{"formula": "thermal ALD of ZrSi2 on Si-terminated ZrSi2(021) (axes c < a < b) from ZrBr4, then Si2Cl6, then H2", "case": "doses: 10 Pa for 2 s then 100 Pa for 10 s then 100 Pa for 10 s, with 5 s purges", "xc": "a mean-field microkinetic model on RPBE//rev-vdW-DF2 (worse than guessing on published processes)", "remark": "this model missed its lab check; some by-products' volatility is assumed; no growth of ZrSi2; that may be false, as this functional puts deposition too far uphill", "net growth per cycle (GPC) of Si at 400 °C [atoms/nm²]": 0.00, "net growth per cycle (GPC) of Zr at 400 °C [atoms/nm²]": 0.00}
{"formula": "thermal ALD of TiSi2 on Si-terminated C49-TiSi2(021) (axes a < c < b) from Ti(N(CH3)2)2Cl2, then Si3H8", "case": "doses: 10 Pa for 2 s then 100 Pa for 10 s, with 5 s purges", "xc": "a mean-field microkinetic model on r2SCAN+rVV10//rev-vdW-DF2 (worse than guessing on published processes)", "remark": "this model missed its lab check; growth from the precursor alone may be false; the model has no sink for the precursor's carbon, so any that stays limits growth; some by-products' volatility is assumed; no growth of TiSi2, with solid Si3N4 favoured; that may be false, as this functional puts deposition too far uphill; not yet steady", "net growth per cycle (GPC) of Si at 200 °C [atoms/nm²]": 0.0067, "net growth per cycle (GPC) of Ti at 200 °C [atoms/nm²]": 0.00}